DFT results

* tetragonal MgLa3N3 in P4/mmm: DFT-r2SCAN interband imaginary permittivity ε″ at 0.5 eV 15, interband imaginary permittivity ε″ at 0.75 eV 8.5, interband imaginary permittivity ε″ at 1 eV 6.1, interband imaginary permittivity ε″ at 1.25 eV 6.8, interband imaginary permittivity ε″ at 1.5 eV 5.6, interband imaginary permittivity ε″ at 2 eV 5.6